DFT results

SrMn2N4 (strontium manganese nitride) in I422 by DFT (r2SCAN) → formation energy -0.41 eV per atom